## amorphous In-Ga-Zn oxide (In:Ga:Zn = 1:2:1), O atom (bonded to 1 In, 1 Ga and 1 Zn; 3.73 Å from the defect) at an O vacancy (charge +2; the missing O was bonded to 1 In, 1 Ga and 2 Zn; nearest metals Ga at 2.5 Å, In at 2.6 Å, Zn at 2.6 Å, Zn at 3.4 Å and Ga at 3.5 Å)
r²SCAN results
remark: such values missed their lab check; a learned potential made the glass
quadrupole coupling C_Q of ¹⁷O: 5.60 MHz
field-gradient asymmetry η: 0.55

## In-Zn-O in the amorphous phase (In:Zn at. ratio 1:1), O atom (bonded to 3 In and 1 Zn at 1.99 to 2.20 Å), defect-free, quenched sample 5
HSE06 on r2SCAN geometries results
remark: such values missed their lab check; a learned potential made the glass; the sign means little, as η is near 1
quadrupole coupling C_Q of ¹⁷O: 1.63 MHz